Simulation summary

L12 Pt₃Mn (No. 221) by PW91 → calculated bandgap energy 0.0 eV
Ti-Nb compound TiNb₅ (No. 10) by PBE → volume per atom 18 A^3/atom
WReS₂Se₂ (No. 187), ε_biax = +0.75% in the (0001) plane by optB88-vdW → volume per atom 20 A^3/atom
fcc Pd by SCAN → N(E) within ~0.2 eV of E_F 2.032 states/eV per atom, mean Fermi speed 2.971 10⁵ m/s
Cr2PBr2I (Pmm2) by HSE06 → magnetic moment per atom 1.0 μB/atom
lanthanum cobalt copper antimonide (La₂CoCuSb₄) (No. 115), ε_biax = -0.75% in the (001) plane by WC (remark: doubtful) → magnetic moment per atom 0.1 μB/atom
Pd-Fe-Zn compound PdFeZn₂ (No. 123), using the PdPtZn₂ cell parameters by rVV10 → magnetic moment per atom 0.6 μB/atom
copper zinc tin oxide (CuZnSn₂O₆) (No. 146), pressure: 16 GPa by PBEsol → magnetic moment per atom 0.1 μB/atom
Fe-Co-Pt compound Fe₃Co₅Pt₈ (No. 38) by PBEsol → formation energy -0.1 eV per atom
MgB₂H₈, two-dimensional (2D) nanosheet by r2SCAN → E_vac − E_CBM 2.8 eV
Pb2Si3C3Sn2 (R3m), at 4 GPa by LDA → unit cell dimension a 3.185 Å, unit-cell edge length c 57.53 Å, ρ 7.612 g/cm3, average nearest-neighbor distance 2.220 Å, shortest C–neighbor distance in the first coordination shell 1.822 Å, maximum distance from C to its first-shell neighbors 2.047 Å
indium copper oxide (InCu₃O₂) (No. 166), pressure: 10 GPa by LDA (VWN) → calculated bandgap energy 0.0 eV